First-principles data

Crystal & Symmetry & Functional & Remark & Formation energy [eV per atom] \\
\hline
MgPt2Si2 & No. 12 & r2SCAN-L & doubtful: it includes the strain energy of another functional's geometry & -0.61 \\